First-principles data

Q: What does RPBE on r²SCAN geometries give for Li migration by the interstitial mechanism in W (Pm-3n) (remark: the same calculation in r2SCAN missed its lab check)?
A: The maximum saddle-point energy along the path, referenced to the guest atom on a substitutional site is 3.57 eV.

Q: What does optB86b-vdW on r²SCAN geometries give for Li_i migration in cubic Ta (Im-3m) (remark: the same calculation in r2SCAN missed its lab check)?
A: The maximum saddle-point energy along the path, referenced to the guest atom on a substitutional site is 2.47 eV.